Calculated properties

## calcium zirconium nitride CaZrN2 (#122)
PBEsol results
volume per atom: 16.1 A^3/atom

## palladium silicide PdSi2 (#12)
PBEsol results
D(E) averaged from about 0.2 eV below to about 0.2 eV above EF: 0.261 states/eV per atom
Voigt–Reuss–Hill shear modulus: 56.05 GPa
polycrystalline Young's modulus (Hill): 148.6 GPa
Poisson's ratio (Hill): 0.326
speed of sound (longitudinal, polycrystalline): 6.081 km s⁻¹
polycrystalline shear wave velocity: 3.093 km s⁻¹